Computed values

Q: What does r2SCAN with HSE06 band edges give for a Ba self-interstitial in brownmillerite barium indate (in the growth that favours it most) (remark: further charges may be stable)?
A: The defect formation energy with EF halfway between the VBM and CBM is 1.12 eV.

Q: What does r2SCAN with HSE06 band edges give for a Mn-on-Zn substitution in ZnBeSi2As4 (#82) (in the growth that favours it most) (remark: further charges may be stable)?
A: The defect formation energy with EF halfway between the VBM and CBM is 0.39 eV.

Task: estimate the r2SCAN with HSE06 band edges result for a Sn-on-Bi substitution in InBi3O6 (#148) (in the growth that favours it most).
Answer: defect formation energy with EF halfway between the VBM and CBM 0.83 eV

Q: What does r2SCAN with HSE06 band edges give for a Sb-on-Sn substitution in tin(IV) sulfite (Sn(SO3)2) (#14) (in the growth that favours it most)?
A: The defect formation energy with EF halfway between the VBM and CBM is 1.31 eV.

Task: estimate the r2SCAN with HSE06 band edges result for a Nb-on-Zr substitution in α-zirconium tungstate (in the growth that favours it most).
Answer: defect formation energy with EF halfway between the VBM and CBM -0.37 eV

Task: estimate the r2SCAN with HSE06 band edges result for an O antisite on the N site in Sm2O2CN2 (#164) (in the growth that favours it most).
Answer: defect formation energy with EF halfway between the VBM and CBM 1.95 eV

Q: What does r2SCAN with HSE06 band edges give for Nb on U's site in Tm6UO12 (R-3) (in the growth that favours it most)?
A: The defect formation energy with EF halfway between the VBM and CBM is 0.43 eV.

Task: estimate the r2SCAN with HSE06 band edges result for a Nb-on-Ti substitution in Ti3O3N2 (#8) (site 2a at 0.73 0 0.89, in equilibrium with the phases into which the crystal would decompose) (remark: further charges may be stable).
Answer: defect formation energy with EF halfway between the VBM and CBM -0.63 eV